* protonolysis reaction RuCl4 + (CH3)2NNH2 → Ru(CH3N(CH3)NH)Cl3 + HCl in the gas phase: ωB97X-D3(BJ) (remark: a ground state's spin is unsure) reaction entropy at 298 K and 1 bar -31.4 J/(mol K), zero-point contribution to the reaction enthalpy -7.8 kJ/mol
* reaction of HBr with Zn(OH)(H<sub>2</sub>O)<sub>2</sub>–SH (model compound for ZnS) that cleaves the Zn–S linkage in aqueous solution, microsolvated by 3 additional H2O, c(preassociated etchant) = 1 mol/L, direct path without an adduct: r2SCAN-D4/SMD//B3LYP-D4 (remark: this method missed its lab check; the metal has fewer neighbors than in many solids, so may react far more easily than its film; the metal may hold too few waters; ωB97M-V's barriers on metals are below measured ones) Gibbs energy barrier at 25 °C (largest rise from the reactants or any minimum reached first, even off the path) 62.9 kJ/mol, log10 of the Eyring rate per bond in s⁻¹ (25 °C, 1 mol/L of preassociated etchant) 1.8
* a single Pt adatom at a B step (with a triangular microfacet) of Hf(0001): RPBE (remark: the same calculation in r2SCAN+rVV10 missed its lab check on barriers; the program warned about an electronic state) hopping barrier along the step's foot 0.211 eV, barrier for descending the step by a hop, from its upper edge 1.344 eV, Ehrlich-Schwoebel barrier by a hop (descent saddle less terrace saddle) 0.962 eV
* the gas-phase ligand exchange MoBr4 + SiH(CH3)3 → MoHBr3 + SiBr(CH3)3: ωB97M-V//ωB97X-D3(BJ) (remark: not checked against measurements) reaction enthalpy at 298 K -2.3 kJ/mol, Gibbs energy of reaction at 100 °C and 1 bar -9.5 kJ/mol, Gibbs energy of reaction at 200 °C and 1 bar -12.3 kJ/mol, Gibbs energy of reaction at 300 °C and 1 bar -15.3 kJ/mol, Gibbs energy of reaction at 400 °C and 1 bar -18.4 kJ/mol
* amorphous In-Ga-Zn oxide (In:Ga:Zn = 2:3:1), O atom (bonded to 1 In and 2 Ga; 3.49 Å from the defect) at an O vacancy (charge +2; the missing O was bonded to 4 In; nearest metals In at 2.0 Å, In at 2.3 Å, In at 2.3 Å, In at 2.4 Å and Ga at 3.8 Å): HSE06 on r2SCAN geometries (remark: such values missed their lab check; a learned potential made the glass; includes a lasting rearrangement of the glass) quadrupole coupling C_Q of ¹⁷O 5.66 MHz
* amorphous In-Ga oxide (In:Ga = 2:1), O atom (neighbours Ga at 1.95 Å (which has 5 O), In at 2.13 Å (6 O), In at 2.16 Å (6 O), In at 2.22 Å (6 O)), defect-free, quenched sample 7, 1 eV broadening, energy scale calibrated to ZnO's measured peak: r2SCAN with half a core hole (remark: not checked against measurements; a learned potential made the glass) peak cross-section of the O K-edge absorption (1st of 3 peaks) 0.93 Mb, peak cross-section of the O K-edge absorption (2nd of 3 peaks) 0.91 Mb, peak cross-section of the O K-edge absorption (3rd of 3 peaks) 1.04 Mb
* Hf(NH2)F3 adsorbed on Hf/N-terminated HfN(100): rev-vdW-DF2 net Bader charge on the adsorbate -0.68 e, work function change on adsorption (one adsorbate per 1.03 nm²) -0.15 eV, highest harmonic wavenumber of the adsorbate 3435 cm-1
* rutile MgF<sub>2</sub> [P4<sub>2</sub>/mnm], Ru interstitial: HSE06 (remark: a lower state may be missing; this method missed its lab check on levels) emission width at 300 K (hole capture at charge +1) 0.94 eV
* hydroxylated (-111)-oriented monoclinic HfO<sub>2</sub> surface with 2.3 × 10¹⁴ terminal and 2.3 × 10¹⁴ bridging OH per cm², band of the Zr-O stretch of OH bonded to Hf and Zr (mixed with the bend of OH bonded to Hf and Zr; one mode per cell) at the reacting site after the step O-H* + ZrCl4 → O-ZrCl3* + HCl, supercell cross-section 1.3 nm²: r2SCAN+rVV10 (remark: the product may have lower forms; less sure, as it couples to atoms that were held) share of the named motion in the band 37 %
* a single Bi adatom at an A step (with a square microfacet) of Zn(0001): transition-state theory on RPBE with r2SCAN+rVV10's prefactor (remark: the same calculation in r2SCAN+rVV10 missed its lab check on barriers) rate per path of hopping on the terrace (25 °C) 4.4e+10 s⁻¹
* amorphous In-Zn oxide (In:Zn = 1:2), metal with the most spin at an O vacancy holding one H (charge 0; with one electron trapped on metals): HSE06 on r2SCAN geometries (remark: not checked against measurements; a learned potential made the glass; this method's Ga and In couplings were 30 to 70% too small in two measured radicals; the isotropic part lacks core polarization; such forms are almost never the stable ones; some sites may ionize in a larger cell) isotropic ¹¹⁵In hyperfine coupling (mean over 6 sites where that is In) 2857 MHz, isotropic ¹¹⁵In hyperfine coupling (lowest of 6 sites where that is In) 1589 MHz, isotropic ¹¹⁵In hyperfine coupling (highest of 6 sites where that is In) 5795 MHz, scatter (1σ) of the isotropic ¹¹⁵In hyperfine coupling (over 6 sites where that is In) 1528 MHz
* 3C-SiC [F-43m], Cl substitutional on C, net spin moment: 1 μB for charge +2, 0 μB for charge +1: r2SCAN mass-weighted displacement ΔQ between the charge states (+2/+1) 0.27 amu^½ Å, largest displacement of an atom between the charge states (+2/+1) 0.02 Å
* initially bare Si(100), with buckled dimers (p(2×2)), then modified (added HCl: 6.8 per nm²), recoil ejection of Cl from the surface, kick along the outward normal to the Cl atom, which has 1 Cl-Si bond to the surface and is outermost, 1.18 nm² cell at 0 K: HSE06 on r2SCAN geometries (remark: the same calculation in r2SCAN missed its lab check on differences between elements' cohesive energies) frozen-atom removal energy (to take neutral Cl far away with every atom frozen) 4.42 eV
* Ni2Al3 [P-3m1], He migration by the interstitial mechanism: PBEsol on rescaled r2SCAN geometries (remark: not checked against measurements) migration barrier for diffusion within the (001) plane (without zero-point energy) 2.39 eV, migration barrier for diffusion within the (001) plane (with zero-point energy from r2SCAN) 2.35 eV
* zinc indium gallium oxide ZnInGaO<sub>4</sub> [R3m], Gd substitutional on Zn, ordered cell, q = +1, no phonon-electron scattering, isotropic average: r2SCAN + T-matrix and Boltzmann transport (remark: this method missed its lab check on dopants that give free carriers; the defect's scattering is probably a little low; the real, disordered material conducts heat much less well) lattice thermal conductivity at 300 K (1e17 defects/cm³) 24.0 W/(m K), lattice thermal conductivity at 300 K (1e18 defects/cm³) 23.7 W/(m K), lattice thermal conductivity at 300 K (1e19 defects/cm³) 22.0 W/(m K), lattice thermal conductivity at 300 K (1e20 defects/cm³) 16.0 W/(m K), lattice thermal conductivity at 300 K (1e21 defects/cm³) 8.09 W/(m K)
* aqueous Y(OH)<sub>2</sub>(H<sub>2</sub>O)-OY(OH)<sub>2</sub>(H<sub>2</sub>O) + H<sub>2</sub>O<sub>2</sub> reaction (Y–O cleaved, etchant O–O bond preserved, Y<sub>2</sub>O<sub>3</sub> cluster model), 1 M etchant, 3 more waters treated explicitly, bond from the metal to the incoming group forms first: ωB97M-V/C-PCM//B3LYP-D4 (remark: this method missed its lab check; the metal has fewer neighbors than in many solids, so may react far more easily than its film; the metal may hold too few waters; ωB97M-V's barriers on metals are below measured ones; forms with a further bridge, which can be much lower, were left out) Gibbs energy barrier at 25 °C (largest rise from the reactants or any minimum reached first, even off the path) 60.9 kJ/mol, log10 of the Eyring rate per bond in s⁻¹ (25 °C, 1 mol/L of etchant) 2.1
* amorphous GeS2, reaction Ge-S + NH3 → Ge-NH2 + H-S of one molecule with one Ge-S bond, at one 2.22 Å bond picked as typical, with the attacked Ge bonded to 4 S, and the leaving S to 2 Ge at an angle of 100° to the bond: r2SCAN on r2SCAN+rVV10 geometries (remark: not checked against measurements; a learned potential made the glass; other bonds change too) energy of the molecule beside the bond before it reacts (relative to the free gas and the empty glass) 0.12 eV
* diamond(001) (2×1), H-covered apart from the site, reaction H(g) + CH3* → CH4(g) (abstraction by a radical) at a surface C atom, C-H at a neighbouring site, 1.01 nm² periodic surface cell: rev-vdW-DF2//r2SCAN+rVV10 (remark: r2SCAN+rVV10 missed its lab check on barriers) activation barrier (from the adsorbed state) 1.05 eV, transition-state energy (relative to the separated reactants) 1.02 eV, reverse barrier (from the adsorbed products) 1.99 eV, overall barrier (largest rise from any state to a later one, desorption included) 1.05 eV
* Ruddlesden-Popper-type Sr<sub>4</sub>Ti<sub>3</sub>O<sub>10</sub> with calcium substituting for 2 of the strontium atoms in 2 formula units, lowest arrangement found, stress-free, space group Pc, the ideal Ruddlesden-Popper cell's axes a ≤ b: LDA (remark: the same calculation in r2SCAN+rVV10 missed its lab check; the Ruddlesden-Popper cell can't hold tilts that may lower it; the cell is polar, so this may be a frozen ferroelectric's response) soft-mode frequency along a 136 cm-1, soft-mode frequency along b 136 cm-1, soft-mode frequency along c 263 cm-1, soft-mode share of the ionic permittivity along a 0.12, soft-mode share of the ionic permittivity along b 0.12, soft-mode share of the ionic permittivity along c 0.14
* C-type Y<sub>2</sub>O<sub>3</sub>, Ti substitutional on Y, charge +2, spin 1/2, on the Y site with 6 O at a mean 2.28 Å, about C1 symmetry, nucleus: Y with 6 O at 2.21 to 2.40 Å, 2.25 Å from the atom with the most spin: HSE06 net spin on the atom (in its Voronoi cell) -0.012 electrons, net s spin on the atom (in its PAW sphere) -0.002 electrons, net p spin on the atom (in its PAW sphere) -0.007 electrons, net d spin on the atom (in its PAW sphere) -0.014 electrons
* amorphous indium gallium zinc oxide with an atomic ratio of In:Ga:Zn = 1:1:4, O atom (neighbours Zn at 1.88 Å (which has 3 O), Zn at 1.99 Å (4 O), In at 2.22 Å (5 O), In at 2.39 Å (6 O); 2.98 Å from the defect) at an O vacancy (charge +2; the missing O was bonded to 1 Ga and 2 Zn; nearest metals Zn at 2.1 Å, Zn at 2.3 Å, Ga at 2.9 Å, Zn at 3.1 Å and Zn at 3.2 Å): r2SCAN with a full core hole (remark: such values missed their lab check; a learned potential made the glass) shift of the onset of the O K-edge absorption (relative to the same atom without the defect) 0.09 eV, shift of the centroid of the O K-edge absorption (relative to the same atom without the defect) 0.10 eV
* step cyclo[CH(SiI<sub>3</sub>)CHCHCHCH]* → (C5H5)* + SiI<sub>3</sub>* on Si/Ti-terminated C54-TiSi<sub>2</sub>(131) (axes a < b < c): RPBE//rev-vdW-DF2 (remark: it probably has a faster way to split) activation barrier from the adsorbed reactant 0.02 eV, energy of the transition state relative to the gas-phase reactant -0.47 eV
* single Cu adatom on monolayer h-BN under 3% of biaxial tension: transition-state theory on PBEsol with r2SCAN+rVV10's prefactor (remark: the same calculation in r2SCAN+rVV10 missed its lab check on barriers) rate per path of hopping in the easiest direction (25 °C) 1.1e+10 s⁻¹, rate per path of hopping in the easiest direction (100 °C) 3e+10 s⁻¹
* ordered Hf<sub>0.5</sub>Zr<sub>0.5</sub>O<sub>2</sub> [Pc], pair made of an O monovacancy and a La substitutional on Hf, polar orthorhombic phase, Hf and Zr in alternate (001) planes, charge -2, spin 1/2, on the O site with 2 Hf and 1 Zr at a mean 2.11 Å, about C1 symmetry, nucleus: Zr with 7 O at 2.04 to 2.33 Å, 6.19 Å from the atom with the most spin: DD-PBE0 on HSE06 geometries net spin on the atom (in its Voronoi cell) 0.085 electrons
* rock salt PbSe [Fm-3m], W interstitial: DD-RSH-CAM (remark: a lower state may be missing; spin-orbit coupling matters here, and is left out; less sure for a partly filled d or f shell; this method missed its lab check) transition level above valence band (+4/+3) 0.36 eV, transition level below conduction band (+4/+3) 0.18 eV
* amorphous gallium zinc oxide with an atomic Ga:Zn ratio of 1:5, Zn atom (neighbours O at 1.92, 1.97 and 1.98 Å; H at 1.66 Å; nearest metal Zn at 2.52 Å; 1.66 Å from the defect) at interstitial H (charge -1; as H on metal; nearest metals Zn at 1.7 Å, Zn at 1.7 Å, Ga at 2.9 Å, Zn at 3.2 Å and Zn at 3.2 Å): LAK ΔSCF on r2SCAN geometries (remark: not checked against measurements; a learned potential made the glass; usually not the lowest form at this charge; without the cell's charged background, about 0.2 eV higher per unit of positive charge) core-level Zn 2p binding-energy shift (relative to its element's mean in the defect-free film) -0.37 eV
* gaseous TiCl3(NEt2), name: trichloro(diethylamido)titanium: G0W0@ωB97X-D3(BJ)//ωB97X-D3(BJ) (remark: not checked against measurements) binding energy of occupied level 1 (counted from the highest, with levels of like energy grouped) 9.6 eV, binding energy of occupied level 2 (counted from the highest, with levels of like energy grouped) 11.2 eV, binding energy of occupied level 3 (counted from the highest, with levels of like energy grouped) 11.4 eV, binding energy of occupied level 4 (counted from the highest, with levels of like energy grouped) 11.7 eV, binding energy of occupied level 5 (counted from the highest, with levels of like energy grouped) 11.8 eV, binding energy of occupied level 6 (counted from the highest, with levels of like energy grouped) 12.2 eV
* InGaZnO<sub>4</sub> in the R3m structure with 11.1% Y occupancy of the Zn positions (dopant density 1.4×10²¹ cm⁻³), crystal with separate Ga and Zn layers, neutral dopants in a periodic supercell, undoped r2SCAN lattice parameters, without SOC: LAK on r2SCAN geometries (remark: the same calculation in HSE06 missed its lab check) calculated change in the band gap (undoped host with as many electrons in jellium) 0.017 eV, rise of the absorption edge (undoped host with as many electrons in jellium) 1.343 eV, optical effective mass (undoped host with as many electrons in jellium) 0.465 m_e, unscreened plasma energy (undoped host with as many electrons in jellium) 2.01 eV
* bare InP(110), Cl atom (bonded to In of the surface) of reacted SiH2Cl2 (split into ClH2Si (on P) and Cl (on In)), coverage 0.68 per nm²: r2SCAN+rVV10 (remark: other products may be lower) bond length Cl-In (to the surface) 2.38 Å, height above the adsorbate-free surface's top heavy atom 1.7 Å
* B<sub>4</sub>C [Cm], Te substitutional on C, Wyckoff 2a site, 6-fold coordinated by B, mean neighbour distance 1.74 Å: G₀W₀@r2SCAN + r2SCAN relaxation energies (remark: the host's gap may be too narrow; not converged with the cell's size; not checked against measurements) transition level above valence band (0/-2) 2.87 eV
* freestanding rutile-type SnO<sub>2</sub> (P42/mnm) nanosheet with (110) faces and a thickness of 6 cation layers, 2×1 cell, bare, doped with 2 N for O and 1 O vacancy per 43 Å² cell, dopants in the middle layers: one-shot HSE06 on r2SCAN+rVV10 orbitals and geometries (remark: not checked against measurements; the k-mesh can miss a band edge) ionisation energy (face with the higher vacuum level) 8.30 eV, ionisation energy (face with the lower vacuum level) 8.27 eV, electron affinity (face with the higher vacuum level) 6.41 eV, electron affinity (face with the lower vacuum level) 6.38 eV, calculated band gap (counting any surface states) 1.89 eV
* aluminum antimonide AlSb [F-43m], Al primary knock-on atom (PKA), 144-atom simulation box at 0 K, individual trajectory at recoil energy 9.95 eV, 4 bonded Sb neighbours, impulse along [0.27 -0.77 1] at 48° to the direction towards one of them, Al atom 4.2 Å forward along the recoil axis and 1.1 Å off it: r2SCAN molecular dynamics potential energy over the perfect crystal's (at 3.98 fs) 0.40 eV, potential energy over the perfect crystal's (at 5.34 fs) 0.68 eV, potential energy over the perfect crystal's (at 8.13 fs) 1.40 eV, potential energy over the perfect crystal's (at 11.05 fs) 2.20 eV, potential energy over the perfect crystal's (at 17.32 fs) 3.14 eV, potential energy over the perfect crystal's (at 23.91 fs) 3.02 eV